Relaxed structures from a DFT study of Bi on Ag's site at the 1/2⟨110⟩ edge dislocation in Ag (Fm-3m)

They can include metastable forms and reference structures, such as a clean host or a free molecule. Learned potentials proposed many of the starting structures, and made any amorphous part.

The defect in the dipole's cell (Ag743Bi), relaxed in PBEsol with the first 502 atoms held:
744
Lattice="44.7243 0 0 0.0742 28.0606 2.4825 0 0 9.93" pbc="T T T"
Ag 2.851 1.278 0.74
Ag 17.828 1.309 0.727
Ag 5.831 1.37 0.713
Ag 8.823 1.406 0.7
Ag 11.834 1.407 0.698
Ag 14.84 1.382 0.706
Ag 21.371 8.113 0.733
Ag 35.686 0.871 0.828
Ag 38.652 0.923 0.821
Ag 41.619 1.02 0.801
Ag 44.594 1.149 0.772
Ag 2.205 8.219 0.763
Ag 18.615 8.267 0.823
Ag 4.942 8.344 0.886
Ag 15.89 8.344 0.969
Ag 7.666 8.354 1.034
Ag 10.408 8.318 1.119
Ag 13.159 8.323 1.093
Ag 7.291 3.689 1.427
Ag 10.323 3.689 1.405
Ag 13.361 3.683 1.412
Ag 16.388 3.652 1.448
Ag 22.384 3.413 1.539
Ag 1.283 3.509 1.516
Ag 19.396 3.549 1.497
Ag 4.277 3.631 1.471
Ag 34.165 10.188 1.512
Ag 36.99 10.206 1.524
Ag 39.812 10.262 1.542
Ag 28.304 3.215 1.581
Ag 31.247 3.175 1.585
Ag 34.188 3.17 1.587
Ag 37.128 3.201 1.586
Ag 25.353 3.294 1.567
Ag 40.073 3.27 1.574
Ag 43.03 3.377 1.551
Ag 42.62 10.367 1.566
Ag 0.684 10.513 1.605
Ag 20.121 10.562 1.635
Ag 39.712 17.345 1.584
Ag 3.462 10.659 1.667
Ag 6.243 10.733 1.748
Ag 17.342 10.686 1.708
Ag 42.49 17.479 1.653
Ag 0.55 17.631 1.697
Ag 3.353 17.748 1.724
Ag 6.171 17.817 1.743
Ag 14.646 17.824 1.748
Ag 9.02 10.729 1.817
Ag 11.79 10.718 1.832
Ag 14.562 10.723 1.789
Ag 8.997 17.844 1.758
Ag 11.822 17.844 1.761
Ag 8.808 5.973 2.09
Ag 11.844 5.965 2.076
Ag 14.892 5.957 2.115
Ag 17.975 5.896 2.209
Ag 5.738 5.956 2.161
Ag 41.464 5.625 2.344
Ag 23.972 5.651 2.331
Ag 44.409 5.737 2.311
Ag 21.005 5.773 2.288
Ag 2.676 5.865 2.253
Ag 29.819 5.511 2.363
Ag 32.726 5.492 2.366
Ag 35.631 5.503 2.367
Ag 38.542 5.545 2.361
Ag 26.904 5.562 2.354
Ag 38.371 12.588 2.378
Ag 41.173 12.672 2.41
Ag 43.964 12.809 2.443
Ag 7.437 27.154 2.445
Ag 10.408 27.176 2.444
Ag 13.383 27.163 2.445
Ag 2.026 12.96 2.481
Ag 4.818 13.067 2.527
Ag 40.976 19.775 2.482
Ag 40.269 26.726 2.541
Ag 43.249 26.849 2.509
Ag 1.503 26.981 2.479
Ag 4.472 27.089 2.455
Ag 16.354 27.112 2.452
Ag 7.614 13.105 2.576
Ag 10.404 13.104 2.605
Ag 13.193 13.098 2.594
Ag 15.985 13.076 2.55
Ag 43.745 19.926 2.555
Ag 1.839 20.052 2.575
Ag 4.688 20.14 2.578
Ag 7.549 20.188 2.581
Ag 10.413 20.203 2.584
Ag 13.275 20.193 2.583
Ag 37.287 26.649 2.564
Ag 1.36 1.215 3.238
Ag 4.34 1.331 3.207
Ag 19.32 1.252 3.226
Ag 7.325 1.394 3.187
Ag 10.328 1.41 3.181
Ag 13.339 1.399 3.183
Ag 16.335 1.353 3.197
Ag 31.307 7.837 3.17
Ag 34.17 7.833 3.171
Ag 25.595 7.933 3.179
Ag 28.447 7.867 3.174
Ag 37.033 7.854 3.174
Ag 39.893 7.911 3.177
Ag 22.768 8.042 3.195
Ag 42.737 8.008 3.181
Ag 0.821 8.142 3.21
Ag 39.749 14.986 3.238
Ag 34.2 0.86 3.31
Ag 37.169 0.891 3.308
Ag 40.134 0.966 3.295
Ag 43.105 1.082 3.269
Ag 19.987 8.192 3.252
Ag 3.578 8.291 3.299
Ag 42.539 15.107 3.282
Ag 0.601 15.26 3.319
Ag 17.251 8.322 3.375
Ag 6.304 8.363 3.445
Ag 3.395 15.386 3.351
Ag 6.198 15.457 3.383
Ag 9.004 15.478 3.409
Ag 11.808 15.476 3.415
Ag 14.612 15.46 3.395
Ag 0.195 22.325 3.434
Ag 3.134 22.431 3.405
Ag 6.052 22.502 3.391
Ag 8.961 22.537 3.387
Ag 11.866 22.54 3.388
Ag 14.774 22.515 3.392
Ag 14.527 8.338 3.522
Ag 41.941 22.197 3.485
Ag 9.034 8.334 3.572
Ag 11.785 8.315 3.603
Ag 38.895 22.092 3.571
Ag 5.781 3.67 3.93
Ag 8.806 3.692 3.894
Ag 11.843 3.686 3.887
Ag 14.876 3.675 3.91
Ag 23.871 3.349 4.037
Ag 41.549 3.32 4.047
Ag 44.516 3.442 4.017
Ag 20.892 3.481 4.002
Ag 2.778 3.575 3.977
Ag 17.894 3.609 3.955
Ag 35.578 10.193 3.999
Ag 38.402 10.228 4.015
Ag 41.218 10.309 4.035
Ag 26.83 3.249 4.058
Ag 29.776 3.19 4.066
Ag 32.718 3.168 4.068
Ag 35.658 3.181 4.069
Ag 38.599 3.23 4.064
Ag 44.016 10.436 4.065
Ag 2.073 10.59 4.115
Ag 41.101 17.405 4.104
Ag 18.733 10.634 4.151
Ag 4.852 10.708 4.189
Ag 15.952 10.715 4.233
Ag 43.88 17.557 4.16
Ag 1.949 17.695 4.195
Ag 4.76 17.789 4.216
Ag 7.584 17.835 4.234
Ag 10.41 17.846 4.244
Ag 13.234 17.837 4.239
Ag 43.327 24.556 4.23
Ag 1.575 24.684 4.197
Ag 4.529 24.784 4.176
Ag 7.472 24.844 4.168
Ag 16.298 24.805 4.175
Ag 10.412 24.866 4.168
Ag 13.353 24.854 4.169
Ag 7.633 10.738 4.27
Ag 10.406 10.721 4.314
Ag 13.175 10.72 4.3
Ag 40.337 24.427 4.273
Ag 16.433 5.937 4.64
Ag 7.278 5.972 4.6
Ag 10.327 5.968 4.559
Ag 13.363 5.963 4.571
Ag 19.499 5.839 4.736
Ag 4.199 5.92 4.693
Ag 28.363 5.532 4.842
Ag 31.273 5.498 4.847
Ag 34.178 5.494 4.849
Ag 37.086 5.52 4.848
Ag 25.441 5.602 4.827
Ag 40.001 5.581 4.837
Ag 22.495 5.708 4.795
Ag 42.932 5.678 4.812
Ag 1.173 5.801 4.769
Ag 36.968 12.568 4.845
Ag 39.773 12.623 4.877
Ag 42.57 12.736 4.909
Ag 0.633 12.886 4.944
Ag 39.609 19.711 4.902
Ag 2.988 27.04 4.948
Ag 5.954 27.127 4.931
Ag 14.869 27.143 4.93
Ag 17.839 27.069 4.942
Ag 8.922 27.17 4.926
Ag 11.896 27.174 4.927
Ag 3.421 13.022 4.986
Ag 17.383 13.045 5.007
Ag 6.216 13.094 5.035
Ag 42.354 19.851 5.01
Ag 38.779 26.68 5.037
Ag 41.759 26.784 5.008
Ag 44.739 26.916 4.976
Ag 9.01 13.107 5.078
Ag 11.798 13.101 5.087
Ag 14.588 13.092 5.058
Ag 0.425 19.994 5.052
Ag 3.261 20.101 5.06
Ag 6.118 20.168 5.062
Ag 8.981 20.199 5.065
Ag 11.844 20.201 5.067
Ag 14.705 20.178 5.064
Ag 44.594 1.149 5.736
Ag 2.851 1.278 5.705
Ag 17.828 1.309 5.692
Ag 5.831 1.37 5.678
Ag 8.823 1.406 5.665
Ag 11.834 1.407 5.663
Ag 14.84 1.382 5.671
Ag 29.877 7.848 5.654
Ag 32.739 7.832 5.652
Ag 35.602 7.84 5.655
Ag 27.019 7.895 5.659
Ag 38.464 7.878 5.658
Ag 24.177 7.982 5.667
Ag 41.318 7.954 5.66
Ag 21.371 8.113 5.698
Ag 44.147 8.07 5.673
Ag 2.206 8.219 5.728
Ag 38.352 14.95 5.695
Ag 41.145 15.039 5.744
Ag 35.686 0.87 5.793
Ag 38.651 0.923 5.786
Ag 41.619 1.02 5.766
Ag 18.615 8.267 5.788
Ag 43.932 15.184 5.784
Ag 1.997 15.329 5.818
Ag 4.796 15.429 5.849
Ag 4.942 8.344 5.851
Ag 15.89 8.344 5.934
Ag 16.013 15.44 5.86
Ag 7.601 15.472 5.88
Ag 10.407 15.479 5.898
Ag 13.21 15.471 5.89
Ag 43.437 22.262 5.939
Ag 1.668 22.382 5.9
Ag 4.594 22.471 5.879
Ag 7.507 22.523 5.871
Ag 10.414 22.542 5.87
Ag 13.32 22.531 5.872
Ag 7.666 8.354 5.999
Ag 40.428 22.137 6.005
Ag 10.408 8.318 6.084
Ag 13.159 8.323 6.058
Ag 4.277 3.631 6.436
Ag 7.291 3.689 6.392
Ag 10.324 3.689 6.37
Ag 13.361 3.683 6.378
Ag 16.388 3.652 6.413
Ag 28.304 3.215 6.546
Ag 25.353 3.294 6.532
Ag 40.073 3.27 6.54
Ag 22.384 3.413 6.504
Ag 43.03 3.377 6.516
Ag 1.283 3.509 6.481
Ag 19.396 3.549 6.462
Ag 34.165 10.188 6.477
Ag 36.99 10.206 6.489
Ag 39.812 10.262 6.507
Ag 42.62 10.367 6.531
Ag 39.712 17.345 6.549
Ag 31.247 3.175 6.55
Ag 34.188 3.17 6.552
Ag 37.128 3.201 6.55
Ag 0.684 10.512 6.57
Ag 20.121 10.562 6.6
Ag 3.462 10.659 6.632
Ag 42.49 17.479 6.618
Ag 8.942 24.859 6.65
Ag 6.243 10.733 6.713
Ag 17.343 10.687 6.673
Ag 0.55 17.631 6.662
Ag 3.353 17.748 6.689
Ag 6.171 17.817 6.708
Ag 8.997 17.844 6.723
Ag 11.822 17.844 6.725
Ag 14.646 17.824 6.713
Ag 41.834 24.489 6.733
Ag 0.092 24.622 6.695
Ag 3.054 24.738 6.667
Ag 6.001 24.819 6.653
Ag 14.825 24.834 6.654
Ag 11.883 24.864 6.651
Ag 9.02 10.73 6.781
Ag 11.79 10.718 6.797
Ag 14.563 10.723 6.754
Ag 38.835 24.379 6.779
Ag 11.843 5.965 7.041
Ag 5.738 5.956 7.126
Ag 8.807 5.973 7.055
Ag 14.893 5.957 7.08
Ag 2.676 5.865 7.218
Ag 17.974 5.896 7.174
Ag 29.819 5.511 7.328
Ag 32.726 5.492 7.331
Ag 35.631 5.503 7.332
Ag 38.542 5.546 7.326
Ag 26.904 5.562 7.319
Ag 41.464 5.625 7.309
Ag 23.972 5.651 7.296
Ag 44.409 5.737 7.276
Ag 21.005 5.773 7.252
Ag 38.371 12.589 7.343
Ag 41.173 12.673 7.375
Ag 43.964 12.809 7.408
Ag 2.026 12.96 7.446
Ag 40.976 19.775 7.447
Ag 1.503 26.981 7.444
Ag 4.472 27.089 7.42
Ag 16.354 27.112 7.416
Ag 7.437 27.154 7.41
Ag 10.408 27.176 7.409
Ag 13.383 27.163 7.411
Ag 4.818 13.067 7.492
Ag 7.614 13.105 7.541
Ag 15.985 13.076 7.515
Ag 43.745 19.926 7.52
Ag 1.839 20.052 7.54
Ag 4.688 20.14 7.543
Ag 7.549 20.188 7.546
Ag 10.413 20.203 7.549
Ag 13.275 20.193 7.548
Ag 37.287 26.649 7.529
Ag 40.269 26.726 7.506
Ag 43.249 26.849 7.474
Ag 10.404 13.104 7.57
Ag 13.192 13.098 7.559
Ag 10.327 1.41 8.146
Ag 13.339 1.398 8.148
Ag 31.307 7.837 8.135
Ag 34.17 7.833 8.136
Ag 25.595 7.933 8.144
Ag 28.447 7.867 8.139
Ag 37.033 7.854 8.139
Ag 39.893 7.911 8.141
Ag 42.737 8.008 8.146
Ag 43.105 1.082 8.234
Ag 1.36 1.215 8.203
Ag 4.34 1.331 8.172
Ag 19.32 1.252 8.191
Ag 7.325 1.394 8.152
Ag 16.335 1.353 8.162
Ag 22.768 8.043 8.16
Ag 0.821 8.142 8.175
Ag 19.987 8.192 8.217
Ag 39.749 14.986 8.203
Ag 42.539 15.107 8.247
Ag 34.2 0.86 8.275
Ag 37.169 0.891 8.273
Ag 40.134 0.966 8.26
Ag 3.578 8.291 8.264
Ag 17.251 8.322 8.34
Ag 0.601 15.26 8.284
Ag 3.395 15.386 8.316
Ag 6.198 15.457 8.348
Ag 6.304 8.363 8.41
Ag 9.004 15.478 8.374
Ag 11.808 15.476 8.38
Ag 14.612 15.46 8.36
Ag 41.941 22.198 8.45
Ag 0.196 22.325 8.399
Ag 3.134 22.43 8.37
Ag 6.052 22.502 8.356
Ag 8.961 22.537 8.352
Ag 11.866 22.54 8.353
Ag 14.774 22.515 8.357
Ag 9.034 8.333 8.537
Ag 14.527 8.338 8.487
Ag 38.895 22.092 8.536
Ag 11.785 8.315 8.568
Ag 2.778 3.575 8.942
Ag 17.894 3.609 8.92
Ag 5.782 3.67 8.895
Ag 8.805 3.692 8.86
Ag 11.843 3.686 8.852
Ag 14.877 3.675 8.874
Ag 26.83 3.249 9.023
Ag 29.776 3.19 9.031
Ag 32.718 3.168 9.033
Ag 35.658 3.181 9.034
Ag 38.599 3.23 9.029
Ag 23.871 3.349 9.002
Ag 41.55 3.319 9.012
Ag 44.516 3.442 8.982
Ag 20.893 3.481 8.967
Ag 35.578 10.193 8.964
Ag 38.402 10.228 8.98
Ag 41.218 10.309 9
Ag 44.016 10.436 9.03
Ag 2.073 10.59 9.08
Ag 18.732 10.634 9.116
Ag 41.101 17.405 9.068
Ag 43.88 17.557 9.124
Ag 4.529 24.783 9.141
Ag 7.472 24.844 9.133
Ag 16.298 24.805 9.14
Ag 10.413 24.866 9.133
Ag 13.353 24.854 9.134
Ag 4.852 10.708 9.154
Ag 7.633 10.737 9.235
Ag 15.952 10.715 9.198
Ag 1.949 17.695 9.159
Ag 4.761 17.789 9.18
Ag 7.584 17.835 9.198
Ag 10.41 17.847 9.208
Ag 13.234 17.837 9.203
Ag 40.337 24.427 9.238
Ag 43.327 24.556 9.195
Ag 1.575 24.684 9.162
Ag 10.405 10.721 9.279
Ag 13.175 10.721 9.265
Ag 10.328 5.968 9.524
Ag 13.363 5.963 9.535
Ag 16.434 5.937 9.606
Ag 7.278 5.973 9.566
Ag 1.173 5.801 9.734
Ag 19.5 5.839 9.701
Ag 4.199 5.92 9.658
Ag 28.363 5.532 9.807
Ag 31.273 5.498 9.812
Ag 34.178 5.494 9.814
Ag 37.086 5.52 9.813
Ag 25.441 5.602 9.792
Ag 40.001 5.581 9.802
Ag 22.495 5.708 9.76
Ag 42.932 5.678 9.777
Ag 36.968 12.568 9.81
Ag 39.773 12.623 9.842
Ag 42.57 12.736 9.874
Ag 0.633 12.886 9.909
Ag 39.609 19.711 9.866
Ag 44.739 26.916 9.94
Ag 2.988 27.04 9.912
Ag 5.954 27.127 9.895
Ag 14.869 27.143 9.894
Ag 17.839 27.069 9.906
Ag 8.921 27.17 9.89
Ag 11.896 27.174 9.892
Ag 3.421 13.022 9.951
Ag 17.383 13.045 9.972
Ag 6.216 13.094 10
Ag 9.01 13.106 10.043
Ag 14.588 13.092 10.023
Ag 42.354 19.851 9.974
Ag 0.425 19.994 10.016
Ag 3.261 20.101 10.024
Ag 6.118 20.168 10.026
Ag 8.981 20.199 10.029
Ag 11.844 20.201 10.031
Ag 14.705 20.178 10.028
Ag 38.779 26.68 10.001
Ag 41.759 26.784 9.972
Ag 11.798 13.101 10.052
Ag 29.877 7.848 10.619
Ag 32.739 7.832 10.617
Ag 35.602 7.84 10.62
Ag 27.019 7.895 10.624
Ag 38.464 7.878 10.623
Ag 24.177 7.982 10.632
Ag 41.318 7.954 10.625
Ag 44.147 8.07 10.638
Ag 38.352 14.95 10.66
Ag 41.145 15.039 10.708
Ag 43.932 15.184 10.748
Ag 1.997 15.329 10.782
Ag 4.796 15.429 10.813
Ag 16.014 15.439 10.824
Ag 7.601 15.472 10.844
Ag 4.595 22.471 10.843
Ag 7.507 22.523 10.835
Ag 10.414 22.542 10.834
Ag 13.32 22.531 10.836
Ag 10.406 15.479 10.862
Ag 13.21 15.471 10.854
Ag 43.437 22.262 10.903
Ag 1.668 22.382 10.864
Ag 40.428 22.137 10.969
Ag 3.054 24.739 11.631
Ag 6.002 24.819 11.617
Ag 14.825 24.834 11.618
Ag 8.943 24.859 11.614
Ag 11.883 24.864 11.615
Ag 38.835 24.379 11.743
Ag 41.834 24.489 11.697
Ag 0.092 24.622 11.659
Ag 29.74 0.888 0.823
Ag 32.717 0.864 0.828
Ag 26.768 0.951 0.814
Ag 23.792 1.057 0.793
Ag 20.812 1.187 0.76
Ag 28.518 10.214 1.531
Ag 31.34 10.19 1.514
Ag 25.701 10.281 1.555
Ag 22.902 10.403 1.586
Ag 25.808 17.317 1.587
Ag 23.031 17.494 1.647
Ag 20.252 17.657 1.69
Ag 17.456 17.766 1.721
Ag 32.812 19.714 2.15
Ag 30.107 19.679 2.199
Ag 35.539 19.691 2.205
Ag 32.763 12.554 2.339
Ag 35.566 12.558 2.35
Ag 38.254 19.674 2.345
Bi 27.285 19.782 2.336
Ag 27.155 12.592 2.39
Ag 29.96 12.557 2.357
Ag 24.355 12.693 2.425
Ag 21.566 12.849 2.458
Ag 18.779 12.994 2.499
Ag 24.459 19.79 2.475
Ag 21.746 19.956 2.547
Ag 25.285 26.769 2.533
Ag 22.304 26.885 2.503
Ag 19.325 27.015 2.472
Ag 18.958 20.079 2.572
Ag 16.127 20.155 2.579
Ag 31.293 26.646 2.572
Ag 34.295 26.628 2.574
Ag 28.278 26.68 2.554
Ag 28.583 14.924 3.2
Ag 31.375 14.926 3.156
Ag 34.163 14.927 3.151
Ag 36.954 14.931 3.187
Ag 28.255 0.911 3.301
Ag 31.227 0.869 3.308
Ag 25.282 0.996 3.288
Ag 22.3 1.123 3.262
Ag 25.784 14.989 3.251
Ag 22.997 15.138 3.287
Ag 20.209 15.294 3.32
Ag 17.414 15.405 3.358
Ag 20.623 22.362 3.441
Ag 17.689 22.456 3.407
Ag 23.605 22.242 3.495
Ag 26.625 22.239 3.637
Ag 29.763 22.076 3.658
Ag 32.787 22.067 3.673
Ag 35.823 22.06 3.652
Ag 32.779 17.313 3.922
Ag 35.548 17.298 3.948
Ag 27.108 10.242 4.026
Ag 29.929 10.2 4.005
Ag 32.753 10.188 3.994
Ag 30.009 17.297 3.962
Ag 38.323 17.308 4.024
Ag 24.3 10.337 4.053
Ag 21.511 10.481 4.09
Ag 27.221 17.274 4.073
Ag 24.432 17.428 4.114
Ag 21.651 17.589 4.155
Ag 18.86 17.721 4.19
Ag 16.053 17.8 4.218
Ag 22.215 24.597 4.231
Ag 19.249 24.718 4.196
Ag 34.304 24.344 4.346
Ag 28.261 24.396 4.314
Ag 31.28 24.357 4.345
Ag 37.331 24.351 4.319
Ag 25.185 24.504 4.284
Ag 34.164 19.709 4.648
Ag 31.418 19.711 4.655
Ag 31.36 12.558 4.828
Ag 34.164 12.555 4.823
Ag 28.689 19.663 4.829
Ag 36.893 19.672 4.751
Ag 25.755 12.64 4.891
Ag 28.556 12.575 4.856
Ag 22.962 12.773 4.923
Ag 25.899 19.752 4.942
Ag 20.174 12.928 4.959
Ag 23.153 19.885 5
Ag 20.372 20.026 5.048
Ag 26.786 26.715 5.026
Ag 29.786 26.657 5.045
Ag 23.784 26.834 5.009
Ag 20.811 26.955 4.971
Ag 17.55 20.123 5.06
Ag 32.791 26.63 5.058
Ag 35.794 26.632 5.052
Ag 32.768 14.931 5.63
Ag 35.558 14.927 5.648
Ag 20.81 1.188 5.728
Ag 29.978 14.932 5.658
Ag 27.183 14.954 5.718
Ag 26.769 0.946 5.778
Ag 29.739 0.884 5.787
Ag 32.715 0.861 5.791
Ag 23.795 1.052 5.757
Ag 24.392 15.066 5.754
Ag 21.603 15.219 5.785
Ag 18.811 15.357 5.821
Ag 22.104 22.301 5.945
Ag 19.152 22.414 5.904
Ag 16.229 22.491 5.881
Ag 25.106 22.191 6.031
Ag 28.213 22.096 6.105
Ag 31.275 22.071 6.149
Ag 37.357 22.066 6.099
Ag 34.301 22.064 6.151
Ag 31.392 17.313 6.417
Ag 34.161 17.309 6.407
Ag 28.517 10.219 6.497
Ag 31.34 10.193 6.48
Ag 25.703 10.286 6.521
Ag 28.616 17.299 6.496
Ag 36.934 17.295 6.464
Ag 22.903 10.405 6.551
Ag 25.826 17.369 6.565
Ag 23.041 17.508 6.615
Ag 20.258 17.661 6.654
Ag 17.459 17.767 6.688
Ag 23.704 24.533 6.742
Ag 20.73 24.66 6.696
Ag 17.771 24.766 6.667
Ag 32.787 24.349 6.832
Ag 35.819 24.342 6.817
Ag 26.727 24.41 6.762
Ag 29.761 24.367 6.806
Ag 32.791 19.719 7.116
Ag 30.048 19.701 7.192
Ag 35.531 19.691 7.169
Ag 29.959 12.566 7.321
Ag 32.763 12.554 7.304
Ag 35.567 12.557 7.314
Ag 27.292 19.7 7.307
Ag 38.252 19.675 7.309
Ag 27.155 12.604 7.358
Ag 24.356 12.701 7.389
Ag 21.566 12.848 7.421
Ag 24.532 19.803 7.418
Ag 19.323 27.016 7.438
Ag 18.779 12.994 7.463
Ag 21.773 19.957 7.509
Ag 18.966 20.079 7.537
Ag 16.128 20.155 7.544
Ag 31.283 26.638 7.536
Ag 34.294 26.625 7.538
Ag 28.28 26.674 7.515
Ag 25.293 26.755 7.496
Ag 22.3 26.889 7.473
Ag 31.377 14.932 8.119
Ag 34.166 14.926 8.115
Ag 22.304 1.118 8.225
Ag 28.585 14.941 8.169
Ag 36.956 14.931 8.152
Ag 25.786 15.005 8.215
Ag 22.992 15.134 8.248
Ag 28.253 0.913 8.266
Ag 31.227 0.87 8.272
Ag 25.28 0.997 8.251
Ag 20.205 15.292 8.285
Ag 17.411 15.404 8.322
Ag 20.626 22.358 8.404
Ag 17.69 22.456 8.373
Ag 26.674 22.129 8.539
Ag 23.604 22.228 8.459
Ag 29.769 22.098 8.598
Ag 32.792 22.072 8.639
Ag 35.826 22.06 8.614
Ag 30.01 17.31 8.93
Ag 32.783 17.312 8.884
Ag 35.55 17.297 8.91
Ag 27.108 10.244 8.989
Ag 29.929 10.201 8.968
Ag 32.753 10.186 8.958
Ag 24.3 10.337 9.016
Ag 27.223 17.324 9.004
Ag 38.325 17.307 8.988
Ag 21.509 10.479 9.055
Ag 24.425 17.417 9.067
Ag 21.646 17.584 9.118
Ag 18.857 17.719 9.153
Ag 16.052 17.8 9.182
Ag 25.222 24.458 9.228
Ag 22.222 24.589 9.198
Ag 19.25 24.716 9.162
Ag 34.307 24.344 9.311
Ag 28.24 24.402 9.257
Ag 31.275 24.361 9.31
Ag 37.331 24.352 9.284
Ag 31.424 19.716 9.613
Ag 34.166 19.709 9.609
Ag 28.686 19.723 9.668
Ag 36.893 19.672 9.715
Ag 28.558 12.572 9.819
Ag 31.363 12.553 9.789
Ag 34.165 12.552 9.788
Ag 25.883 19.724 9.781
Ag 25.753 12.638 9.854
Ag 22.958 12.764 9.886
Ag 20.172 12.925 9.924
Ag 20.813 26.951 9.937
Ag 23.152 19.874 9.954
Ag 20.372 20.021 10.007
Ag 17.551 20.122 10.024
Ag 32.79 26.63 10.02
Ag 35.794 26.632 10.018
Ag 26.781 26.713 9.992
Ag 29.78 26.656 10.012
Ag 23.799 26.816 9.964
Ag 29.988 14.916 10.618
Ag 32.776 14.923 10.592
Ag 35.561 14.924 10.612
Ag 27.183 14.947 10.669
Ag 24.382 15.048 10.712
Ag 21.597 15.212 10.749
Ag 18.81 15.356 10.786
Ag 16.231 22.49 10.845
Ag 22.11 22.292 10.912
Ag 19.156 22.411 10.868
Ag 25.106 22.174 10.96
Ag 28.263 22.199 11.018
Ag 31.28 22.077 11.116
Ag 34.307 22.065 11.115
Ag 37.358 22.066 11.064
Ag 28.636 17.25 11.436
Ag 31.409 17.294 11.376
Ag 34.17 17.303 11.373
Ag 36.937 17.295 11.428
Ag 17.772 24.766 11.631
Ag 26.712 24.428 11.736
Ag 23.717 24.526 11.695
Ag 20.734 24.655 11.659
Ag 35.822 24.343 11.784
Ag 29.778 24.389 11.789
Ag 32.796 24.352 11.797
